Computed values

[HSE12] TaCo4Al3 (I4/mmm), (100) surface, 4.1 Å film: theoretical band gap = 0.0 eV
[HSE06] Tl2Se5, (010) film, about 12 Å thick, with Te for the outermost Se: theoretical band gap = 0.7 eV
[r2SCAN] ZnHf2O5 (Cmcm): theoretical band gap = 4.6 eV
[vdW-DF-cx] CaYIr(110) surface (F-43m), 16.6 Å film (remark: doubtful: the gap is so narrow that the bands may be crossed or inverted): theoretical band gap = 0.0 eV
[HISS] Ti3MoCo2(101) surface (P4/mmm), 11.4 Å film: theoretical band gap = 0.0 eV
[HISS] Nb4Co3IrPb4 (P-43m): theoretical band gap = 0.9 eV
[GW (G₀W₀@r²SCAN)] PbBrI (Pnma), (001) surface, 10.6 Å film: theoretical band gap = 3.7 eV
[AM05] La4Al3GaO12 (P-1): theoretical band gap = 4.0 eV
[HISS] Fe2CoPt3(110) surface (P2/m), 9.2 Å film: theoretical band gap = 0.0 eV
[N12] Y2Co2Zn (Immm), (100) surface, 6.1 Å film: theoretical band gap = 0.0 eV
[HSE06] Ba3ScAlO6 (Cmcm): theoretical band gap = 3.1 eV
[HSE06] CuBi2S4 (C2/m): theoretical band gap = 0.0 eV
[PBEsol] ZrMoN (P4/nmm): theoretical band gap = 0.0 eV
[HSE06] BiSO3F (P21/m), (001) surface, 12.9 Å film: theoretical band gap = 4.0 eV
[PBEsol] Ta2Fe3Co (P6_3/mmc): theoretical band gap = 0.0 eV
[PBEsol] BaYSe2H (P4/mmm): theoretical band gap = 1.4 eV
[r²SCAN+SOC] InBiTe2(11-20) surface (R3m), 6.6 Å film: theoretical band gap = 0.4 eV
[PBEsol0] KNaTl2Cl8 (I-4): theoretical band gap = 4.2 eV
[HISS] RbAgS3(001) surface (C2/c), 7.0 Å film: theoretical band gap = 3.2 eV
[rev-vdW-DF2] Sc3Rh4Cu(10-10) surface (R-3m), 3.8 Å film: theoretical band gap = 0.0 eV
[HSE06] TaNb2Ge2 (P4/mbm), (101) surface, 9.4 Å film: theoretical band gap = 0.0 eV
[HSE06+D3(BJ)] W2Mo3S6Se4 (Cm), freestanding sheet, 2 layers: theoretical band gap = 1.7 eV
[PBEsol] AuO (P21/c), (110) surface, 14.0 Å film: theoretical band gap = 0.0 eV
[HSE12s] TaNb5Co4Cu2 (I4/mmm): theoretical band gap = 0.0 eV